First-principles data

wurtzite indium(III) phosphide in P6₃mc, antimony replacing phosphorus (Sb_P), doped with 12.5% antimony; DFT (r2SCAN); lattice constant a: 4.225 Å; lattice constant c: 6.941 Å; mean distance from the doped site to its 4 nearest neighbours: 2.743 Å; change in volume per atom: 4.124 %